PBEsol+D3(BJ) predicts that Cl incorporated on the Se sublattice (Cl_Se) in tetragonal Mg4SeTe3 (P-4m2) (1 in every 4 substituted) has a ΔE_sub of 0.75 eV.